Task: estimate the DD-PBE0 on HSE06 geometries result for V_Si-Li_i in diamond cubic elemental silicon (charge +1, spin 1, about C3v symmetry, nucleus: Si with 3 Si at 2.35 to 2.36 Å, 3.93 Å from the atom with the most spin) (remark: rough, as it's sensitive to the k-mesh; the isotropic part lacks core polarization).
Answer: Fermi-contact hyperfine coupling a for silicon-29 4.64 MHz and A_dip(²⁹Si) (A∥ = A_iso + 2A_dip) 5.10 MHz

Q: What does PBEsol on HSE06 geometries give for C_Si-Ge_Si in beta-trisilicon tetranitride (P63/m, no. 176) (charge -1, spin 1/2, about C1 symmetry, nucleus: Si with 4 N at 1.73 to 1.77 Å, 2.99 Å from the atom with the most spin) (remark: the isotropic part lacks core polarization)?
A: The Fermi-contact hyperfine coupling a for silicon-29 is -84.6 MHz and the A_dip(²⁹Si) (A∥ = A_iso + 2A_dip) is -4.12 MHz.